At the r²SCAN level, an In(Sn) center (site 1 of 2) in SnGe4 (space group No. 8) (1/6 substitution) shows an energy of substitution of 0.3 eV.
According to r²SCAN, a Bi(Se) center (site 3 of 7) in Cd5Zn2Se7 (space group No. 160) (1/21 substitution) has an energy of substitution of 2.6 eV.
According to r²SCAN, an Ag(Rh) center in TaNbMoRh (space group No. 216) (1/8 substitution) has an energy of substitution of 2.1 eV.
At the r2SCAN+SOC level, an Ir(Ag) center in orthorhombic AgAlO2 (1/8 substitution) shows an energy of substitution of 2.9 eV.
According to HSE06, a Cd(Ag) center in Ca2AgAl7 (space group No. 115) (1/4 substitution) has an energy of substitution of 0.2 eV.
At the LDA level, Sb substituting for Ge (site 1 of 3) in SrGe2O5 (space group P-1) (1 in 8) (remark: doubtful: it includes the strain energy of another functional's geometry) shows an energy of substitution of 2.1 eV.
According to HSE06, a Sr(Zr) center in Co2ZrSi2 (space group No. 139) (1/5 substitution) has an energy of substitution of 2.6 eV.
According to OFR2, a W(Nb) center in NbAu2 (space group No. 191) (1/9 substitution) (remark: doubtful: it includes the strain energy of another functional's geometry) has an energy of substitution of 2.0 eV.
According to HSE06, an O(C) center in B1 ThC (1/16 substitution) (remark: doubtful) has an energy of substitution of -6.0 eV.
According to HSE06, Ga substituting for Al in Ti2MoAlC2 (space group P63mc) (1 in 8) has an energy of substitution of 0.0 eV.
At the r2SCAN+rVV10 level, Au substituting for Ga in chalcopyrite CuGaS2 (space group I-42d) (1 in 8) (remark: doubtful: it includes the strain energy of another functional's geometry) shows an energy of substitution of 2.8 eV.
At the r²SCAN level, a Mn(Pt) center in CoPt2Ni9 (space group No. 123) (1/8 substitution) shows an energy of substitution of -0.4 eV.
At the vdW-DF-cx level, an I(Se) center (site 1 of 3) in ZrSn4S7Se3 (space group No. 156) (1/9 substitution) (remark: doubtful: it includes the strain energy of another functional's geometry) shows an energy of substitution of 0.0 eV.
At the r2SCAN+D3(BJ) level, an As(Se) center (site 1 of 5) in Hf2Pt3Se5Te5 (space group No. 8) (1/10 substitution) shows an energy of substitution of 0.1 eV.
At the LDA level, a N(O) center (site 8 of 8) in MgZn3W4O16 (space group No. 3) (1/32 substitution) (remark: doubtful: it includes the strain energy of another functional's geometry) shows an energy of substitution of 4.8 eV.
At the WC level, a Sr(Lu) center in scheelite-type LuVO4 (1/4 substitution) (remark: doubtful: it includes the strain energy of another functional's geometry) shows an energy of substitution of 3.7 eV.
According to r²SCAN, a Sn(Pd) center in B2 PdAl (space group No. 221) (1/16 substitution) (remark: doubtful) has an energy of substitution of 3.2 eV.
At the r²SCAN level, a Cd(In) center (next to 4 As) in In4AlN2As3 (space group No. 8) (1/12 substitution) shows an energy of substitution of 0.6 eV.
According to HSE06, a S(P) center (site 2 of 4) in InGa3P3As (space group No. 8) (1/12 substitution) (remark: doubtful: it includes the strain energy of another functional's geometry) has an energy of substitution of 0.9 eV.
According to PBEsol+D3(BJ), As substituting for Te (site 3 of 6) in Cd4Hg3SeTe6 (space group P1) (1 in 12) has an energy of substitution of 1.0 eV.
At the r2SCAN+D3(BJ) level, Ga substituting for Be in CsBeCuS2 (space group Cmme) (1 in 8) (remark: doubtful: it includes the strain energy of another functional's geometry) shows an energy of substitution of 2.2 eV.
According to HSE06, Co substituting for Ni in Sr2NiSi3 (space group Pmm2) (1 in 4) has an energy of substitution of 1.4 eV.
According to PET-MAD-S 1.6 (machine-learned potential), Zn substituting for B in InAl2BP4 (space group Amm2) (1 in 4) has an energy of substitution of -1.8 eV.
At the MACE-MPA-0 (machine-learned potential) level, Ga substituting for Cd (site 1 of 3) in Cd3Zn3Se2Te4 (space group P3m1) (1 in 12) shows an energy of substitution of 0.2 eV.
At the PBEsol level, a Si(As) center in Ti4As3 (space group No. 220) (1/12 substitution) shows an energy of substitution of 0.4 eV.
At the r2SCAN+D3(BJ) level, a Se(S) center (site 2 of 2) in AgAlS2 (space group No. 33) (1/16 substitution) shows an energy of substitution of 0.5 eV.
According to LDA, an Al(Pd) center in PdSe2 (space group No. 205) (1/8 substitution) (remark: doubtful: it includes the strain energy of another functional's geometry) has an energy of substitution of -0.5 eV.
At the PET-OMat-S (machine-learned potential) level, a Zr(Hf) center (13-fold site) in Hf4Pd (space group No. 139) (1/20 substitution) shows an energy of substitution of 0.0 eV.
According to MACE-MPA-0 (machine-learned potential), an Ag(Cu) center in MnCo2CuN (space group No. 10) (1/6 substitution) has an energy of substitution of 0.2 eV.
According to TM, a Ge(As) center (site 2 of 3) in Ga2AlAs3 (space group No. 5) (1/24 substitution) (remark: doubtful: it includes the strain energy of another functional's geometry) has an energy of substitution of 1.4 eV.
At the r2SCAN+rVV10 level, a Re(Mn) center in MnAg3Se4 (space group No. 121) (1/4 substitution) (remark: doubtful: it includes the strain energy of another functional's geometry) shows an energy of substitution of 0.7 eV.
According to r²SCAN, a Bi(Se) center (site 3 of 7) in Ta2W2SSe7 (space group No. 156) (1/21 substitution) (remark: doubtful: it includes the strain energy of another functional's geometry) has an energy of substitution of 2.6 eV.